Calculated properties

RPBE ΔSCF on r2SCAN+rVV10 geometries predicts that a C atom (in C2H3O; bonded to 3 H and C) of reacted acetic acid (split into C2H3O (on Ir and O) and OH (on Ir)) on O-covered Ir(111) (0.25 ML, fcc sites, 2×2) (adsorbed at an areal density of 0.98/nm²) (remark: other products may be lower) has a C 1s core-level binding energy relative to EF (calibrated against one experimental peak) of 284.73 eV.